We ran HSE on Lu on Hf's site in HfO2 in Pca21 (charge +1, spin 1, about C1 symmetry, nucleus: Hf with 7 O at 2.05 to 2.21 Å, 2.16 Å from the atom with the most spin) (remark: a lower, rearranged state exists; the electron may be partly the host's own; the isotropic part lacks core polarization) and found that its isotropic ¹⁷⁷Hf hyperfine coupling a is -10.7 MHz and its axial ¹⁷⁷Hf hyperfine coupling b (A∥ = a + 2b) is 0.36 MHz.